DFT results

Formula	Symmetry	Case	Theory	Result
HfB2 (hafnium diboride)	P6/mmm	AlB2 prototype, fully relaxed shear in the (10-10)[-12-10] slip system	r2SCAN	shear stress (true) at 19.9% applied shear strain 41.6 GPa; shear stress (true) at 21% applied shear strain 41.6 GPa; shear stress (true) at 21.9% applied shear strain 41.1 GPa; shear stress (true) at 22.8% applied shear strain 39.8 GPa; shear stress (true) at 24.5% applied shear strain 35.7 GPa
Co (cobalt)	P63/mmc	shear plane (0001), shear direction [1-100], constant isotropic confining pressure 8 GPa, all other stresses relaxed, stress and strain zeroed after pressurization	r2SCAN	shear stress (true) at 7.9% applied shear strain 4.40 GPa; shear stress (true) at 8.3% applied shear strain 4.44 GPa; shear stress (true) at 8.8% applied shear strain 4.40 GPa; shear stress (true) at 9.2% applied shear strain 4.24 GPa